With optPBE-vdW, we obtain for a neutral Ni-on-Al antisite (next to 6 Ni) in Zr2PdNi3Al2 in P3m1, #156 (supercell size: 32 atoms, reference: pure elements) an E_f of 1.27 eV.
With r²SCAN, we obtain for a neutral Ti vacancy in Ti6PtAu in Pm-3, #200 (supercell size: 32 atoms, reference: pure elements) an E_f of 2.52 eV.
Calculations on a neutral Zn vacancy (site 3 of 3) in Y2AgZn4Al3 in P-4m2 (30-atom cell, from the pure elements) with PET-MAD-S 1.6 (machine-learned potential) yield an E_f of 0.68 eV.
With r²SCAN, we obtain for a neutral Rb interstitial in Rb2KCu3As2 in R-3m (32-atom cell, from the pure elements) an E_f of 2.18 eV.
Calculations on a neutral As vacancy (next to 3 Al and 1 Ga) in Ga3Al3N4As2 in P3m1, #156 (supercell size: 36 atoms, reference: pure elements) with PET-OMat-S (machine-learned potential) yield an E_f of -0.84 eV.
Calculations on a neutral Al vacancy (site 5 of 5) in Al5NAs4 in Cm (50-atom cell, from the pure elements) with GGA-PBEsol yield an E_f of 2.53 eV.
Calculations on a neutral Au vacancy (next to 3 Au, 3 In and 6 Pd) in Pd4Au3In2 in C2/m (36-atom cell, from the pure elements) with GGA-PBEsol yield an E_f of 1.00 eV.
Calculations on a neutral Se-on-Sb antisite (site 1 of 2) in Sc5Sb4Se in Immm, #71 (supercell size: 30 atoms, reference: pure elements) with r²SCAN+SOC (remark: doubtful: it includes the strain energy of another functional's geometry) yield an E_f of -1.26 eV.